Relaxed structures from a DFT study of a free-standing (001) film of 6 cation layers cut from tetragonal (P42/nmc) Hf0.5Zr0.5O2; indexed on a 3.6 × 3.6 × 5.2 Å cell, Hf and Zr in alternate planes, bare

They can include metastable forms, forms that only their symmetry keeps from distorting, and reference structures, such as a clean host or a free molecule. Many lattices were held, and may come from another functional. Learned potentials proposed many of the starting structures, and made any amorphous part.

A film (6 Hf, 24 O and 6 Zr atoms), relaxed in r2SCAN+rVV10:
36
Lattice="5.0628 0 0 0 5.0632 0 0 0 29.4" pbc="T T F"
O 3.957 2.25 6.982
O 1.441 4.555 7.22
Zr 2.677 1.004 7.865
Hf 0.104 3.392 8.145
O 3.933 4.854 8.732
O 1.216 1.852 9.046
O 3.745 2.213 9.594
O 1 4.242 9.972
Hf 4.856 0.748 10.504
Zr 2.315 3.015 10.861
O 3.562 4.558 11.375
O 1.244 1.45 11.82
O 3.823 1.878 12.217
O 1.491 3.832 12.683
Zr 2.733 0.342 13.171
Hf 0.193 2.58 13.563
O 4.038 4.15 14.047
O 1.265 1.045 14.523
O 3.791 1.477 14.878
O 1.019 3.436 15.353
Hf 4.863 5.006 15.837
Zr 2.324 2.181 16.229
O 3.566 3.753 16.717
O 1.234 0.645 17.183
O 3.812 1.072 17.581
O 1.494 3.028 18.025
Zr 2.742 4.571 18.54
Hf 0.201 1.774 18.896
O 4.057 3.344 19.429
O 1.312 0.309 19.806
O 3.841 0.67 20.354
O 1.124 2.732 20.668
Hf 4.953 4.194 21.256
Zr 2.38 1.519 21.535
O 3.617 3.031 22.18
O 1.1 0.273 22.418
